formula; space group; method; remark; result
Tc3Co4Ge; No. 139; r²SCAN; -; "highest magnetic moment on any atom 1.64 μB; Js 0.00 T; abs(P(EF)) 0.00 %; ferromagnetic stabilization energy relative to the lowest competing magnetic order -21 meV per magnetic atom"
Zr4Co2In4Sn; No. 65; r²SCAN; -; formation energy from the elements -0.4 eV per atom
Zr2GaC MAX phase; -; r²SCAN; -; "spin polarization of the current (negative for minority spin) 0.00 %; minimum directional plasma frequency 1.85 eV; largest plasma energy ħω_p along any direction 4.62 eV; ρ × λ 19.1 10⁻¹⁶ Ω m²; ρλ figure of merit along the optimum axis 14.1 10⁻¹⁶ Ω m²; ρ × λ (worst-case axis) 65.3 10⁻¹⁶ Ω m²"
Cd2SeS; No. 122; HSE06; -; theoretical VBM–CBM gap 1.8 eV
NH4Cu(HSeO3)2Cl; No. 62; r²SCAN+U; -; "modulus of elasticity in shear 11 GPa; elastic modulus (E) 29 GPa"
CuCo2(PO4)2; No. 2; Boltzmann equation in the hybrid HSE06; -; "relative weight of the Wigner coherence term in κ_lat at 300 K (BTE with the HSE06 hybrid functional) 2.77 %; mean ratio of phonon linewidth to phonon frequency at 300 K from the Boltzmann equation with HSE06 force constants 1.66 %"
Ca2Zr3O8; C2/m; r²SCAN; without LO-TO splitting; highest optical phonon frequency at Γ 644 1/cm
Ac3Bi2Te; No. 71; GGA-PBEsol; -; "modulus of elasticity in shear 27 GPa; elastic modulus (E) 68 GPa"